Calculated properties

formula & space group & functional & bulk modulus [GPa] \\
\hline
Li4MnNb2WO12 & P1 & r2SCAN & 138 \\